First-principles data

Ga$_{2}$Al$_{2}$TeS$_{3}$Se$_{2}$ (P1, no. 1) / HISS (remark: doubtful) / m$_{e}$*: 0.27 m0
MgZn$_{2}$S$_{3}$ (I-4m2, no. 119), external pressure of 2 GPa / r2SCAN / a: 3.834 Å / lattice parameter c: 16.32 Å / crystallographic density D$_{x}$: 3.477 g/cc / mean distance to the closest neighbouring atom: 2.337 Å / shortest S nearest-neighbour distance: 2.322 Å / distance from sulfur to the furthest atom in its first coordination sphere: 2.405 Å
B2NP (Pmn21) / PBEsol / volume: 8.6 A^3/atom
Sc$_{2}$Ti$_{4}$O$_{11}$ (C2/m, no. 12) / PBEsol / polycrystalline transverse sound velocity: 3.890 km/s / Debye characteristic temperature from elastic data: 573.5 K
Zn$_{2}$HgSe$_{2}$Te (Cm, no. 8), +2.25% [100]/[010] shear strain / LDA / computed band gap: 0.00 eV
GaAl$_{3}$Sb$_{3}$As (Pmm2, no. 25), ε$_{biax}$ = -1.5% in the (100) plane / revTPSS / E(ε) − E(0): 4.629 meV atom⁻¹ / avg. in-plane stress (+ = tension): -1.784 GPa
YScSi (P4/nmm, no. 129) / mBEEF / DOS within ~0.2 eV of E$_{F}$: 0.642 states/eV per atom
NbVAu2 (P4/mmm), -1.5% biaxial strain in the (110) plane / r2SCAN / strain component in the direction normal to (110): 1.886 %